Simulation summary

When solid ZnBr2 (framework structure, space group I41/acd, 16 formula units per primitive cell) is calculated with r2SCAN-D4//rev-vdW-DF2 (remark: the same calculation in rev-vdW-DF2 missed its lab check on differences between like compounds; melting and decomposition are ignored), the vapour pressure at 25 °C expressed as log₁₀(p/Pa) is -10.2, the vapour pressure at 250 °C expressed as log₁₀(p/Pa) is 0.0, the vapour pressure at 300 °C expressed as log₁₀(p/Pa) is 1.1, the vapour pressure at 350 °C expressed as log₁₀(p/Pa) is 2.1 and the T$_{subl}$ at p$_{sat}$ = 1 Torr is 623 K.
We ran rev-vdW-DF2 on solid Mg2(dmamp)2(acac)2 (molecular solid crystallizing in P-1, primitive cell containing 1 formula unit) (remark: this method missed its lab check on differences between like compounds; melting and decomposition are ignored; this method overstates metal-organics' vapor pressures, on average over tenfold; this functional's sublimation energies depend on the pseudopotentials) and found that its vapour pressure at 100 °C expressed as log₁₀(p/Pa) is -0.7 and its vapour pressure at 150 °C expressed as log₁₀(p/Pa) is 1.7.
When solid Cr(C5H7O3)3 (C5H7O3 has SMILES COC(=O)C=C(C)[O-]) (hypothetical molecular crystal built by substitution into the Al analogue's structure, P-1, 2 f.u. per primitive cell) is calculated with PBE0-D4//rev-vdW-DF2 (remark: the same calculation in rev-vdW-DF2 missed its lab check on differences between like compounds; melting and decomposition are ignored; this method overstates metal-organics' vapor pressures, on average over tenfold; a very soft mode may overstate the entropy and pressure), the vapour pressure at 25 °C expressed as log₁₀(p/Pa) is -1.7, the vapour pressure at 75 °C expressed as log₁₀(p/Pa) is 1.5, the vapour pressure at 125 °C expressed as log₁₀(p/Pa) is 3.9, the vapour pressure at 175 °C expressed as log₁₀(p/Pa) is 5.7 and the T$_{subl}$ at p$_{sat}$ = 1 Torr is 360 K.
We ran r2SCAN+rVV10//rev-vdW-DF2 on solid Fe(C7H3N2)(C5H5) (C7H3N2 has SMILES N#CC1=CC=CC1=C=[N-]) (crystalline molecular solid, P21/m symmetry, primitive-cell Z = 2) (remark: the same calculation in rev-vdW-DF2 missed its lab check on differences between like compounds; melting and decomposition are ignored) and found that its vapour pressure at 25 °C expressed as log₁₀(p/Pa) is -5.2, its vapour pressure at 100 °C expressed as log₁₀(p/Pa) is -1.0, its vapour pressure at 150 °C expressed as log₁₀(p/Pa) is 1.0, its vapour pressure at 200 °C expressed as log₁₀(p/Pa) is 2.5 and its T$_{subl}$ at p$_{sat}$ = 1 Torr is 459 K.